r2SCAN+rVV10 gives a film of cubic BaF$_{2}$(110) on cubic FeSi(110) a work of separation of 0.738 J/m², a shortest distance across of 1.77 Å and an interface dipole of -2.69 eV.
r2SCAN+rVV10 with HSE06 band edges gives the HfO$_{2}$(001) [Pbca]/tetragonal Bi$_{2}$MgO$_{6}$(100) heterointerface a valence offset (film less substrate) of -0.195 eV and a conduction offset (film less substrate) of 4.75 eV.
r2SCAN+rVV10 gives Fm-3m ScS(100) on Im-3m Na(110), fit 2 a work of separation of 0.522 J/m², a shortest distance across of 2.83 Å and a contact potential of -0.203 eV.
r2SCAN+rVV10 gives Ir(001) on BeO(11$\bar{2}$0) (wurtzite type) a spacing of 2.09 Å.
r2SCAN+rVV10 predicts that a film of cubic TiN(100) on orthorhombic BaZnF$_{4}$(010) (remark: this method failed a lab check: work of separation) has a work of separation of 0.467 J/m².
r2SCAN+rVV10 predicts that a film of orthorhombic Co$_{2}$Si(101) on orthorhombic BiInO$_{3}$(100) has a shortest distance across of 1.70 Å and an interface dipole of 0.0854 eV.
r2SCAN+rVV10 predicts that a film of tetragonal WO$_{3}$(001) on cubic Lu$_{2}$O$_{3}$(100) has a work of separation of 1.26 J/m², a shortest distance across of 1.89 Å and an interface dipole of 0.368 eV.
r2SCAN gives an orthorhombic BeZnGa$_{4}$SnGeP$_{8}$(100) slab (Pmn2$_{1}$) a surface energy of 0.81 J/m2.
r2SCAN+rVV10 with HSE06 band edges predicts that the cubic NaBr(100)/tetragonal Ca$_{4}$Bi$_{2}$O(001) heterointerface has a valence offset (film less substrate) of -4.04 eV and a conduction offset (film less substrate) of 0.370 eV.
r2SCAN+rVV10 gives Fm-3m HfN(100) on F-43m ZnS(110) (remark: this method failed a lab check: work of separation) a work of separation of 1.18 J/m².
r2SCAN+rVV10 predicts that a film of hexagonal Cd(0001) on orthorhombic Ta$_{3}$N$_{5}$(001) (remark: this method failed a lab check: work of separation) has a work of separation of 0.970 J/m².
r2SCAN+rVV10 with HSE06 band edges predicts that the tetragonal TiAlN$_{2}$(001) [rock salt (100)]/rhombohedral GaF$_{3}$(11$\bar{2}$0) interface (remark: this method failed a lab check: a barrier's change between two metals on one substrate) has an electron barrier of 0.394 eV and a hole barrier of 7.37 eV.